Computed values

formula & system & functional & remark & result \\
\hline
SiH$_2$I$_2$* → SiHI$_2$* + H* on a RuSi(110) slab (CsCl type, Ru/Si-terminated) with a preadsorbed Si coverage of 14.4 nm⁻² & 0.97 nm² cell & harmonic transition-state theory on r²SCAN+rVV10//rev-vdW-DF2 & the same calculation in rev-vdW-DF2 missed its lab check on clean surfaces' barriers; the surface itself rearranges & log10 of the forward rate constant in s⁻¹ at 200 °C 6.2; log10 of the forward rate constant in s⁻¹ at 300 °C 7.3; log10 of the forward rate constant in s⁻¹ at 400 °C 8.1; log10 of the reverse rate coefficient in s⁻¹ per surface site at 300 °C, for unit coverages of the reacting species 3.1; reactive sticking coefficient at 300 °C (log10) -5.1 \\
surface reaction MoO$_2$Cl$_2$* + SiI$_3$* ⟶ MoO$_2$Cl* + SiClI$_3$* on the Si-terminated Mo$_5$Si$_3$(110) slab & - & harmonic transition-state theory on r²SCAN+rVV10//rev-vdW-DF2 & the same calculation in rev-vdW-DF2 missed its lab check on barriers; close to its periodic image, so may depend on the cell's size; the barrier may be far too high, as the top wasn't joined to the reactant; no saddle, as the path falls straight to the products & log10 of the site-normalized forward rate constant in s⁻¹ at unit coverages, 200 °C 6.4; log10 of the site-normalized forward rate constant in s⁻¹ at unit coverages, 300 °C 7.8; log10 of the site-normalized forward rate constant in s⁻¹ at unit coverages, 400 °C 8.7; log10 of the reverse rate coefficient in s⁻¹ per surface site at 300 °C, for unit coverages of the reacting species 2.9 \\
[CH$_3$][N]1[Si]2[N]([CH$_3$])[C]12[CH$_3$]* → cyclo[C(CH$_3$)N(CH$_3$)SiN(CH$_3$)]* on ruthenium (10$\bar{1}$1) & - & harmonic transition-state theory on r²SCAN+rVV10//rev-vdW-DF2 & the same calculation in rev-vdW-DF2 missed its lab check on barriers; a bond is so stretched that an adsorbate may be little more than its pieces; further bonds break past the saddle & log10 of the forward rate constant in s⁻¹ at 200 °C 11.3; log10 of the forward rate constant in s⁻¹ at 300 °C 11.6; log10 of the forward rate constant in s⁻¹ at 400 °C 11.8 \\
surface reaction CH$_2$CH(a) → C$_2$H$_2$(a) + H(a) on the Si termination of HfSi(210) (unit cell axes b < c < a) & - & harmonic transition-state theory on RPBE//rev-vdW-DF2 & - & log10 of the forward rate constant in s⁻¹ at 200 °C 2.1; log10 of the forward rate constant in s⁻¹ at 300 °C 4.0; log10 of the forward rate constant in s⁻¹ at 400 °C 5.4; log10 of the reverse rate coefficient in s⁻¹ per surface site at 300 °C, for unit coverages of the reacting species 7.3 \\